DFT results

* dissociation of aqueous [Sn(OH)2(H2O)4]²⁺ into [Sn(OH)3(H2O)3]⁺ and H⁺: LC-ωPBE-D3(BJ)/SMD//B3LYP-D4 with no outer waters and a literature proton hydration energy (remark: the same calculation in ωB97M-V/SMD missed its lab check; the method's mean absolute error on like measurements is 4.1 log units) pKa at 25 °C -4.5